[r²SCAN] Zn3Sb2As4 in P21: magnetic moment per atom = 0.00 Bohr magnetons per atom
[r²SCAN] Na2HgSn in P4/nmm: magnetic moment per atom = 0.00 Bohr magnetons per atom
[r²SCAN] RhNiTe4 in P21/c, no. 14: ρ_calc = 8.21 g/cc, E_compound − E_competing phases = 44 meV per atom, cohesive energy E_c = 3.50 eV atom⁻¹, D(E_F) = 0.49 per eV per atom
[r2SCAN+U] Ni3SiO5 in R-3: cell volume per atom = 11.9 Å³/atom
[r2SCAN+rVV10] Cr2InBS6 in Pnma, no. 62 (remark: the magnetic order is undecided): magnetic moment per atom = 0.60 Bohr magnetons per atom
[HSE06] TcTiBa4Li2O6F6 in I4/mmm, no. 139: calculated direct band gap = 2.64 eV
[r²SCAN] Fe4LaSi2 in R-3m, no. 166: maximum local magnetic moment = 2.55 Bohr magnetons, magnetisation μ_0M = 0.96 T, absolute value of the spin polarization at E_F = 12 %, energy gain of the FM state over the most stable alternative spin configuration = 12 meV per magnetic atom
[r²SCAN] BaMn3RuF11 in P63: formation energy per atom = -2.88 eV atom⁻¹
[r²SCAN] D03 Co3Fe(331) surface: vacuum work function = 4.52 eV
[r²SCAN] MoNaSi2O6(010) surface in P-1, no. 2: γ_surf = 1.40 J/m^2
[PBEsol] FeTi3N in Pm-3m, no. 221: formation energy per atom = -0.81 eV atom⁻¹
[r2SCANh] Pb2Mg3K2 in Ibam, no. 72: ρ_calc = 4.45 g/cc, E_compound − E_competing phases = 49 meV per atom